Calculated properties

crystal	method	Sn-O bond length to the leaving ligand in the reactant [Å]	summed Wiberg-Mayer bond order to the departing ligand	reciprocal of the compliance constant of the bond that breaks [N/m]	q<sub>Bader</sub>(LG), reactant (LG = leaving group) [e]	bond snapping energy (electronic, unrelaxed fragments) [kJ/mol]
the gas-phase reaction Sn(OiPr)2 → Sn(OiPr) + OiPr	PBE0-D3(BJ)	1.986	0.81	282	-0.66	355